Computed values

Calculations on Pd3AgAu4 (space group C2/m) with r2SCAN yield a volume of 16.5 A^3/atom.

With r2SCAN+U, we obtain for NiTi4O4(PO4)4 (space group P2_1/c) a volume of 12.0 A^3/atom.

Calculations on Mg2PtIrO8 (space group Cmmm) with r2SCAN yield a volume of 10.9 A^3/atom.

Calculations on Li7N2At (space group R3m) with r2SCAN yield a volume of 14.1 A^3/atom.

With r2SCAN, we obtain for Ag2BAsS4 (space group Pmn2_1) a volume of 19.6 A^3/atom.

With r2SCAN, we obtain for Ba2Au3Ga4Si (space group P-4m2) a volume of 22.5 A^3/atom.

With r2SCAN, we obtain for Na2BiInS4 (space group P2/m) a volume of 22.5 A^3/atom.

Calculations on K2ZnSiO4 (space group Pca2_1) with r2SCAN yield a volume of 14.3 A^3/atom.

With r2SCAN, we obtain for Y3Co3In (space group Cmcm) a volume of 20.3 A^3/atom.

Calculations on VPtSi (space group P6_3/mmc) with r2SCAN yield a volume of 14.1 A^3/atom.

With r2SCAN, we obtain for EuNiN (space group P4_2/mmc) a volume of 15.6 A^3/atom.

Calculations on Pd3PtCu (space group P2_1/m) with r2SCAN yield a volume of 14.5 A^3/atom.

With r2SCAN+rVV10, we obtain for CeErSe3 (space group Cmcm) a volume of 26.4 A^3/atom.

With r2SCAN, we obtain for MgAu5Ge (space group P4/mmm) a volume of 18.2 A^3/atom.

With r2SCAN, we obtain for NpPS (space group Cm) a volume of 20.6 A^3/atom.

With r2SCAN, we obtain for DyCo3Ga2 (space group P6/mmm) a volume of 14.7 A^3/atom.

Calculations on Ti2NbNi (space group P4/mmm) with r2SCAN yield a volume of 15.3 A^3/atom.

With r2SCAN, we obtain for Pd8AuSn6 (space group R-3) a volume of 19.3 A^3/atom.

Calculations on SrNiUS4 (space group P2_1/m) with r2SCAN yield a volume of 21.1 A^3/atom.

With r2SCAN, we obtain for LaZrNi2Ge2 (space group P-3m1) a volume of 18.4 A^3/atom.

With r2SCAN, we obtain for Mg2PtZn3 (space group R-3m) a volume of 15.9 A^3/atom.

With r2SCAN, we obtain for PtAg6Au8 (space group R-3) a volume of 17.7 A^3/atom.

With r2SCAN, we obtain for BaPt6B3 (space group P1) a volume of 16.4 A^3/atom.

Calculations on Y6CoSn2 (space group Imm2) with r2SCAN yield a volume of 27.5 A^3/atom.